Simulation summary

## pristine TiN(100) against an amorphous SiO₂ surface carrying 4.1 OH groups per nm², initial uptake of (cyclopentadienyl)tris(dimethylamido)hafnium with no inhibitor, precursor at 10 Pa
transition-state theory on r²SCAN+rVV10 (no better than guessing on published processes) results
remark: this method missed its lab check on sticking probabilities; first steps on ideal surfaces, not a film's selectivity; one patch of a glass that a learned potential made; the slab has a lower form; this approach missed its lab check on selectivity; uptake on TiN(100) may be too high
log₁₀(r(TiN(100))/r(SiO₂)), T = 150 °C: 0.0